Simulation summary

Within SevenNet-l3i5+D3(BJ) (machine-learned potential), rhombohedral Ba₂Zr₂Ti₃O₁₂ [R3̄] (+1.5% uniaxial strain along [11-20]) is found to have an energy difference ΔE with respect to the unstrained lattice of 1.598 meV per atom and a tension-positive uniaxial stress of 2.664 GPa.
rhombohedral ordered Mg₀.₅Zn₀.₅O [R3̄m] (-2% uniaxial strain along [0001]) was studied in AM05, where its energy difference ΔE with respect to the unstrained lattice equals 3.525 meV per atom and its tension-positive uniaxial stress equals -5.205 GPa.
Within PBE, orthorhombic CdHgZnSe₃ [Imm2] (-1.5% uniaxial strain along [100]) is found to have an energy difference ΔE with respect to the unstrained lattice of 1.083 meV per atom and a tension-positive uniaxial stress of -0.695 GPa.
Within WC, trigonal ordered HgS₀.₅Te₀.₅ [P3m1] (+1% biaxial strain in the (0001) plane, other dimensions held) is found to have an energy difference ΔE with respect to the unstrained lattice of 1.505 meV per atom and an average in-plane stress (tensile positive) of 0.999 GPa.
Within PBEsol, Y2TaNbO8 [C2] (-2.25% biaxial strain in the (100) plane, other dimensions held) is found to have an energy difference ΔE with respect to the unstrained lattice of 16.37 meV per atom and an average in-plane stress (tensile positive) of -9.682 GPa.
rhombohedral Mg₄Zn₃O₇ [R3m] (-0.5% biaxial strain in the (0001) plane) was studied in PET-OMat-S+D3(BJ) (machine-learned potential), where its energy difference ΔE with respect to the unstrained lattice equals 0.564 meV per atom and its average in-plane stress (tensile positive) equals -1.846 GPa.
orthorhombic Pd₂NiB₃ [Cmcm] (+3% uniaxial strain along [010]) was studied in CHGNet 0.3.0 (machine-learned potential), where its energy difference ΔE with respect to the unstrained lattice equals 2.058 meV per atom and its tension-positive uniaxial stress equals 2.337 GPa.
trigonal InBNSb [P3m1] (+0.75% biaxial strain in the (11-20) plane) was studied in PET-MAD-S 1.6 (machine-learned potential), where its energy difference ΔE with respect to the unstrained lattice equals 1.107 meV per atom and its average in-plane stress (tensile positive) equals 1.412 GPa.
Within LDA, orthorhombic boron nitride (BN) [Fmm2] (+1.5% biaxial strain in the (010) plane, other dimensions held) is found to have an energy difference ΔE with respect to the unstrained lattice of 13.18 meV per atom and an average in-plane stress (tensile positive) of 15.39 GPa.
ZnSO4 [Pnma] (+1.6% uniaxial strain along [010], other dimensions held) was studied in PET-OMAD-S+D3(BJ) (machine-learned potential), where its energy difference ΔE with respect to the unstrained lattice equals 0.998 meV per atom and its tension-positive uniaxial stress equals 1.713 GPa.
monoclinic ThCN [C2/m] (+2% biaxial strain in the (100) plane) was studied in SevenNet-l3i5 (machine-learned potential), where its energy difference ΔE with respect to the unstrained lattice equals 3.433 meV per atom and its average in-plane stress (tensile positive) equals 2.131 GPa.
orthorhombic HfGeTe₄ [Cmc2₁] (+1.5% biaxial strain in the (010) plane) was studied in rev-vdW-DF2, where its energy difference ΔE with respect to the unstrained lattice equals 3.160 meV per atom and its average in-plane stress (tensile positive) equals 1.119 GPa.